First-principles data

| Compound | Space group | System | Functional | Remark | Result |
|---|---|---|---|---|---|
| NH2 on S's site in free-standing monolayer 2H-MoS2 | - | - | rev-vdW-DF2 | such values missed their lab check | ε(0/+1) − Ev 0.69 eV; Ec − ε(0/+1) 1.04 eV; absolute (+1/0) transition level (vacuum level = 0) -5.47 eV; ε(-1/0) − Ev 1.71 eV; Ec − ε(-1/0) 0.02 eV; absolute (0/-1) transition level (vacuum level = 0) -4.45 eV |
| hydroxylated (0001) slab of wurtzite ZnO (bridging OH: 5.6 nm⁻²) | - | surface O atom (bonded to H and 2 Zn; accepting an H bond from O, donating an H bond to O; 0.2 Å above the adsorbate-free surface's top heavy atom) beside the adsorbed product of the step O-ZnEt* + O3 → O-Zn(CH2CH2-OOOH)* (earlier: ZnEt2 binds at O-H and loses Et as C2H6), adsorption density 0.92 nm⁻² | r2SCAN+rVV10 | the slab has an unscreened polarization field; the product may have lower forms | d_O-H 0.97 Å; d_O-Zn 2.13 Å; H···O distance as donor D in D–H···O 2.29 Å; H···A distance as acceptor A in O–H···A 1.51 Å |
| gas-phase dissociative electron attachment e⁻ + Hf(MeCp)2Me → Hf(MeCp)Me⁻ + MeCp | - | - | PBE0-D3(BJ)//ωB97X-D3(BJ) | not checked against measurements | 0 K thermochemical limit for the reaction 4.27 eV |
| the gas-phase ion-pair formation e⁻ + SeMe(CF3) → Se(CF3)⁻ + CH3⁺ + e⁻ | - | - | r2SCAN-D4//ωB97X-D3(BJ) | not checked against measurements | 0 K thermochemical limit for the reaction 9.91 eV |
| Mg substituting for Al at the (101)[010] symmetric tilt grain boundary in θ-CuAl2 | - | solute coverage of 1.08 nm⁻² | GGA-PBEsol | not checked against measurements; a lower structure of the clean boundary exists | segregation energy relative to the equivalent site in bulk CuAl2 (negative if bound), most stable site -0.27 eV |
| gaseous ZrCl2(OH)2 | - | name: dichlorodihydroxozirconium | ωB97M-V without VV10//ωB97X-D3(BJ) | - | total dipole moment 3.86 D |
| the reaction CH2CHCH* → CHCHCH* + H* on Rh(211) | - | - | optB88-vdW//rev-vdW-DF2 | not checked against measurements | ΔE_rxn (species adsorbed separately) -0.21 eV |
| non-crystalline Ga-Zn oxide of metal composition Ga:Zn = 1:5 | - | Zn atom (neighbours O at 1.92, 1.98, 2.01, 2.22 and 2.41 Å; nearest metal Ga at 2.93 Å; 2.65 Å from the defect) at interstitial H (charge 0; as H on metal; nearest metals Zn at 1.8 Å, Zn at 1.8 Å, Zn at 2.7 Å, Zn at 2.9 Å and Zn at 2.9 Å) | HSE06 on r2SCAN geometries | a learned potential made the glass; this form is never the stable one in HSE06 | integrated s spin density within the atom's PAW sphere -0.002 electrons; p component of the local spin magnetization in the PAW sphere -0.003 electrons; l = 2 spin population in the atom's PAW augmentation sphere -0.001 electrons |
| W–O bond cleavage in WO2(OH)-OWO2OH (WO3 cluster model) by HO2⁻ in aqueous solution with the anion's O–O bond left intact | - | with 3 extra explicit water molecules and 1 M etchant, route where the new group first attaches to the metal | r2SCAN-D4/SMD//B3LYP-D4 | this method missed its lab check; in ωB97M-V/SMD it lies below a neighboring minimum, so is no barrier from that side; includes the metal's uptake of water; the metal may hold too few waters; forms with a further bridge, which can be much lower, were left out | ΔG(separated reactants → TS2) at 25 °C (H transfer) -101.6 kJ/mol; TS3 free energy vs. free reactants (W-O bond rupture, 25 °C) -77.2 kJ/mol |
| N dopant at the O site of amorphous In-Ga-O with cation ratio In:Ga = 1:2 | - | relative to half a molecule each of N2 and O2, electron chemical potential at the CBM, O site with original nearest neighbours Ga at 1.89, 2.10 Å and In at 2.21, 2.24 Å | DD-PBE0 | a learned potential made the glass; not checked against measurements, and a related check on crystals missed; one site in one model | formation energy in charge state +1 5.62 eV; formation energy in charge state -1 3.06 eV |
| a free-standing (111) film of 5 cation layers cut from monoclinic (P21/c) HfO2 | - | in-plane lattice relaxed, with areas as cut, bare | r2SCAN+rVV10 | not checked against measurements; the k-mesh can miss a band edge | VBM depth below the mean vacuum level of the two faces 7.25 eV; EA (average of both surfaces) 2.67 eV; calculated VBM–CBM gap (counting any surface states) 4.59 eV |
| gas-phase dissociative electron attachment e⁻ + GeMeCl → GeMe + Cl⁻ | - | - | ωB97M-V//ωB97X-D3(BJ) | not checked against measurements | 0 K thermochemical limit for the reaction 0.59 eV |
| a free-standing (110) film of 2 cation layers cut from tetragonal (P42/nmc) Hf0.5Zr0.5O2 | - | indexed on a 3.6 × 3.6 × 5.2 Å cell, Hf and Zr in alternate planes, with 2 H2O taken up on each face per 26 Å² cell | HSE06 on r2SCAN+rVV10 geometries | not checked against measurements; sensitive to the arrangement of H; the k-mesh can miss a band edge | E_vac − E_CBM(bulk) averaged over both faces 0.66 eV |
| Ir | Fm-3m | free-standing (100) slab, 1.16 nm thick,, 6 atomic layers thick, [011] transport direction, T = 300 K | r²SCAN | not checked against measurements | conductance per unit width in the ballistic limit 25.3 G₀/nm; G_ballistic/A 1.70 ×10¹⁵ S/m²; ballistic conductance per area normalized to the bulk value 0.846; σ/σ_bulk (same constant τ) 0.688 |
| gas-phase dissociative ionization e⁻ + AlH(OtBu) → AlH + OtBu⁺ (rearranged) + 2 e⁻ | - | - | PBE0-D3(BJ)//ωB97X-D3(BJ) | not checked against measurements | 0 K thermochemical limit for the reaction 9.39 eV |
| amorphous InGaZnO4 | - | O atom (bonded to 1 In, 2 Ga and 1 Zn; 3.89 Å from the defect) at interstitial H (charge -1; as H on metal; nearest metals Ga at 1.8 Å, In at 2.0 Å, Ga at 2.9 Å, In at 2.9 Å and In at 3.0 Å) | HSE06 on r2SCAN geometries | such values missed their lab check; a learned potential made the glass; usually not the lowest form at this charge | electric quadrupole coupling constant C_Q of the O-17 nucleus 3.45 MHz |